Computed values

Within GGA-PBEsol, intermetallic ReRh2 (Immm) is found to have a bulk modulus B of 339 GPa.